First-principles data

compound	space group	theory	result
Mn₅Fe₅Ga₂	C2/m	r²SCAN	mean Bader basin volume (Mn) 12.3 Å³; mean Bader basin volume (Fe) 13.3 Å³; mean Bader basin volume (Ga) 14.3 Å³
AgZn4Ga3	C2/m	r²SCAN	volume 16.1 Å³/atom
Rh₂PdCu₉	P4/mmm	r²SCAN	colour CIELAB (L*) 82; colour CIELAB (a*) 1; colour CIELAB (b*) 4; colour CIELAB (C*) 4
V4Mo3Cr2	C2/m	r²SCAN	absorption of a small sphere in water (400 to 700 nm) 9.5 μm²/μm³; absorption of a small sphere in water (700 to 1350 nm) 3.8 μm²/μm³
CsRbYb₂P₂	P4mm	r²SCAN+rVV10	energy above hull 48 meV/atom; cohesive energy 3.17 eV/atom; density 5.33 g/cm³; formation energy with spin-orbit coupling -0.958 eV/atom
CrB₂	R3̄m	r²SCAN	elastic constant (C11) 607 GPa; elastic constant (C12) 117 GPa; elastic constant (C13) 95.0 GPa; elastic constant (C33) 672 GPa; elastic constant (C44) 243 GPa; elastic constant (C14) 6.8 GPa
KNdS₂	R3̄m	r²SCAN+rVV10 shifted to the HSE06 gap	refractive index at long wavelengths 2.17; electronic permittivity 4.70; refractive index at 589 nm 2.28; birefringence at long wavelengths 0.116; birefringence at 589 nm 0.147; Abbe number 14
C₁₆H₁₅NO₈	P1̄	r²SCAN+rVV10	formation energy -0.45 eV/atom
Au₈In	I4/mmm	r²SCAN	resistivity times mean free path along worst axis 10.8 ×10⁻¹⁶ Ω m²
SrScCu₁₀	Pmmm	r²SCAN	calculated band gap 0.00 eV
LaGaO₃	P4/mbm	r²SCAN	elastic constant (C11) 327 GPa; elastic constant (C12) 110 GPa; elastic constant (C13) 136 GPa; elastic constant (C33) 322 GPa; elastic constant (C44) 119 GPa; elastic constant (C66) 86.6 GPa
Yb₄OCl₆	P6₃mc	r²SCAN	mean Bader charge (Yb) 1.60 e; mean Bader charge (O) -1.45 e; mean Bader charge (Cl) -0.83 e
BaRu₂Sn₂B	P4/mmm	r²SCAN	states at the Fermi level 0.33 per eV per atom
Fr5RbH6	C2/m	r²SCAN+rVV10	mean Bader charge (Fr) 0.75 e; mean Bader charge (Rb) 0.79 e; mean Bader charge (H) -0.76 e
CaIBr	P2₁/m	HSE06	calculated band gap 4.83 eV
Ni₆GeB₂	Immm	r²SCAN	width of hyperbolic range 0.00 eV; mean interband ε2 from 800 to 2500 nm 50